Computed values

| compound | case | functional | remark | isotropic hyperfine constant A_iso of ¹¹⁵In [MHz] | A_min(¹¹⁵In) (hyperfine principal value of smallest magnitude) [MHz] | intermediate-magnitude principal value of the ¹¹⁵In hyperfine tensor [MHz] | ¹¹⁵In A-tensor principal value (largest by absolute value) [MHz] |
|---|---|---|---|---|---|---|---|
| underdense amorphous InGaZnO4 of density 5.24 g/cm³ | In atom (neighbours O at 2.09, 2.09, 2.15, 2.15 and 2.25 Å; nearest metal Ga at 2.88 Å; 4.61 Å from the defect) at an O vacancy holding one H (charge 0; as H on metal; the missing O was bonded to 2 In and 2 Zn; nearest metals Zn at 1.8 Å, Zn at 2.0 Å, Ga at 3.3 Å, In at 3.3 Å and In at 3.4 Å) | LAK on r2SCAN geometries | not checked against measurements; a learned potential made the glass; it may ionize in a larger cell; the isotropic part lacks core polarization; this form is never the stable one in HSE06 | 78.0 | 73.0 | 76.0 | 85.0 |
| amorphous In-Zn mixed oxide with a molar In-to-Zn ratio of 1:2 | In atom (neighbours O at 2.05, 2.05, 2.14, 2.19 and 2.35 Å; nearest metal Zn at 2.84 Å; 4.97 Å from the defect) at an O vacancy with one H 3.9 Å away (charge 0; as H on metal; the missing O was bonded to 1 In and 3 Zn; the metals nearest to the vacant site are In at 1.9 Å, Zn at 1.9 Å, In at 2.4 Å, In at 2.6 Å and Zn at 3.2 Å) | DFT-r2SCAN | not checked against measurements; a learned potential made the glass; it may ionize in a larger cell; this method's Ga and In couplings were 30 to 70% too small in two measured radicals; the isotropic part lacks core polarization; this form is never the stable one in HSE06 | 38.7 | 37.0 | 37.3 | 41.7 |
| amorphous In-Ga-Zn-O (In:Ga:Zn = 1:1:4) | In atom (neighbours O at 2.10, 2.11, 2.12, 2.15 and 2.23 Å; nearest metal Zn at 2.98 Å; 4.83 Å from the defect) at an O vacancy holding one H (charge 0; as H on metal; the missing O was bonded to 1 Ga and 2 Zn; nearest metals Zn at 1.7 Å, Ga at 1.8 Å, Zn at 2.1 Å, Zn at 3.1 Å and Zn at 3.2 Å) | HSE06 on r2SCAN geometries | not checked against measurements; a learned potential made the glass; it may ionize in a larger cell; this method's Ga and In couplings were 30 to 70% too small in two measured radicals; the isotropic part lacks core polarization; this form is never the stable one in HSE06 | 130 | 127 | 128 | 136 |
| amorphous In-Ga-Zn-O (In:Ga:Zn = 3:1:1) | In atom (neighbours O at 2.09, 2.11, 2.15 and 2.21 Å; nearest metal In at 3.15 Å; 2.01 Å from the defect) with the most spin in its sphere at an O vacancy with one H 3.0 Å away (charge 0; as H on metal; the missing O was bonded to 2 In, 1 Ga and 1 Zn; the metals nearest to the vacant site are In at 2.0 Å, In at 2.1 Å, In at 2.5 Å, Zn at 2.6 Å and Ga at 3.2 Å) | LAK on r2SCAN geometries | not checked against measurements; a learned potential made the glass; the isotropic part lacks core polarization; this form is never the stable one in HSE06 | 2417 | 2341 | 2345 | 2566 |
| amorphous In-Ga-Zn-O (In:Ga:Zn = 2:1:2) | In atom (neighbours O at 2.07, 2.08, 2.15, 2.20 and 2.21 Å; nearest metal Zn at 2.97 Å; 7.35 Å from the defect) at an O vacancy holding one H (charge 0; as H on metal; the missing O was bonded to 2 Ga and 1 Zn; nearest metals Ga at 1.7 Å, Zn at 1.9 Å, Ga at 2.3 Å, Zn at 3.0 Å and In at 3.4 Å) | DFT-r2SCAN | not checked against measurements; a learned potential made the glass; it may ionize in a larger cell; this method's Ga and In couplings were 30 to 70% too small in two measured radicals; the isotropic part lacks core polarization; this form is never the stable one in HSE06 | 91.7 | 91.3 | 91.6 | 92.3 |